DFT results

crystal  space group  functional  mean distance from Al to its 5 nearest neighbours [Å]
Y2Rh4Al3Ga  Amm2  DFT (r2SCAN)  2.452